r2SCAN gives CoRuSb2 [P21/m] an average Sb-site bond length (first coordination sphere) of 2.703 Å.

r2SCAN+D3(BJ) gives C₁₈H₁₀Cl₂Sb₂O₄ [P2₁/c, no. 14] an average Sb-site bond length (first coordination sphere) of 2.130 Å.

r2SCAN+D3(BJ) predicts that C₁₀H₈BrSb₃O₂ [P2₁/m, no. 11] has an average Sb-site bond length (first coordination sphere) of 2.014 Å.